Calculated properties

compound & space group & method & energy offset between the first and second valence bands [eV] \\
\hline
CsCaSb & P4/nmm & r²SCAN+rVV10 & 0.00 \\
Sr$_{2}$LuPaO$_{6}$ & P2$_{1}$/c & r²SCAN & 0.00 \\
Zn$_{3}$Te$_{2}$Se & Cc & r²SCAN+rVV10 & 0.00 \\
K$_{4}$TlCl$_{5}$ & Immm & r²SCAN+rVV10 & 1.31 \\